DFT results

When MgLa6Ge2S14 (No. 143) is calculated with HSE06, the calculated least direct gap is 3.03 eV and the calculated band gap with spin-orbit coupling is 2.81 eV.
We ran HSE06 on Ac2CeRb3Te6 (No. 12) and found that its calculated least direct gap is 2.73 eV.
We ran HSE06 on Mg2Si2As3P (No. 5) and found that its calculated least direct gap is 1.83 eV and its calculated band gap with spin-orbit coupling is 1.80 eV.
When OsGdLi4O6 (No. 5) is calculated with HSE06, the calculated least direct gap is 2.84 eV.